DFT results

We ran rev-vdW-DF2 on the band of the umbrella of CH3 bonded to N (2 modes per cell) at the reacting site after the step N-Hf(NH2)(NMe2)2* + NH3 → N-Hf(NH2)2(NMe2)* + HNMe2 (earlier: Hf(NMe2)4 binds at N-H and loses NMe2 as HNMe2, then NH3 replaces the grafted group's NMe2 with NH2, releasing HNMe2) on β-Si3N4(0001) with 6.0 NH2 and 6.0 NH per nm² (1.5 nm² cell) (remark: not checked against measurements; the product may have lower forms) and found that its IR intensity per cell with the field normal to the surface is 0.3 km/mol.
When the band of the bend of SiH bonded to three Si (4 modes per cell) at the reacting site after the step H2O(g) → OH* + H* (at two bonded surface atoms (bare Si and bare Si)) on otherwise H-covered Si(110) (1.3 nm² cell) is calculated with PBEsol (remark: not checked against measurements; the product may have lower forms), the IR intensity per cell with the field normal to the surface is 1.9 km/mol.